Calculated properties

We ran PET-OMat-S (machine-learned potential) on triclinic SnGe2C3Si2 in P1 and found that its mean atomic volume is 15 Å3/atom.
When Mo8Cr in I4/mmm is calculated with LDA, the DOS within ~0.2 eV of EF is 0.654 states/eV per atom.
We ran HSE06 on tetragonal GeTa4C4Sn in I-4 (remark: doubtful: it includes the strain energy of another functional's geometry) and found that its ΔHf is 0.4 eV atom⁻¹.
When orthorhombic Sr4AuZn3 in Pmm2 (under biaxial strain of -3% in the (001) plane, other dimensions fixed) is calculated with HSE06, the DOS within ~0.2 eV of EF is 0.668 states/eV per atom and the avg. in-plane stress (+ = tension) is -2.157 GPa.
When Mg2NiCd in Fm-3m (on the lattice of Mg2NiCu) is calculated with r2SCAN, the incompressibility is 138 GPa.
We ran LDA on CH3SiNO in Pnma and found that its calculated energy band gap is 5.4 eV.
When tetragonal CoPd2Zn in P4mm is calculated with r2SCAN, the mean atomic volume is 14 Å3/atom.
We ran SevenNet-l3i5+D3(BJ) (machine-learned potential) on beta-InSe (+1% biaxial strain parallel to (0001)) and found that its softest optical mode frequency at q = 0 (negative if unstable) is 17.26 cm^-1.
When PF3 in Ama2 (at 8 GPa) is calculated with rev-vdW-DF2 (remark: doubtful), the reciprocal of the direction-averaged inverse hole effective mass is 5.629 m₀.
We ran MACE-MPA-0+D3(BJ) (machine-learned potential) on monoclinic LiSbO2 in P2_1/m (remark: doubtful: it relaxed to a cell whose proportions differ from the given one's by over 8%) and found that its polycrystalline shear modulus in the Voigt-Reuss-Hill approximation is 13.96 GPa, its Young's modulus E in the Hill approximation is 37.04 GPa, its ν_VRH is 0.326, its polycrystalline longitudinal sound velocity is 3.369 km/s, its vt (polycrystal) is 1.711 km/s and its Debye temperature (elastic) is 236.9 K.
When TiSe in Pnma (-3.6% biaxial strain in the (001) plane, other dimensions held) is calculated with SevenNet-0 (machine-learned potential), the energy difference ΔE with respect to the unstrained lattice is 32.71 meV atom⁻¹ and the avg. in-plane stress (+ = tension) is -9.160 GPa.
When trigonal HfTiS2Se2 in P-3m1 is calculated with r2SCAN+D3(BJ), the ΔHf is -1.5 eV atom⁻¹.
We ran GAM on tetragonal ZrV2WN2 in I-4m2 (remark: doubtful: it includes the strain energy of another functional's geometry) and found that its energy relative to the ordered P4mm structure is -85.42 meV atom⁻¹.
When Ga3BN3P in Cm is calculated with r2SCAN (remark: doubtful: the result may have an error that comes from the set-up or the analysis), the Ga-site bond distance averaged over the first neighbor shell is 1.988 Å.
When cubic Pt2Cu in Fd-3m is calculated with HSE06, the ΔHf is 0.1 eV atom⁻¹.
When coesite (SiO2) in C2/c (-1.6% biaxial strain parallel to (010)) is calculated with HSE06, the calculated energy band gap is 7.8 eV. Measurements on unstrained SiO2 (phase not stated) find a band gap of 9.0 eV (indirect).